formula  case  functional  remark  segregation energy from its most stable site in bulk Mo (negative if bound) [eV]
interstitial C at the asymmetric 40.5° grain boundary (5 -14 3)/(-5 -13 6) (Σ23) in bcc Mo  site ranked 2 of 82 from the most stable by a learned potential, 0.66 solute atoms per nm²  r²SCAN  not checked against measurements  -2.40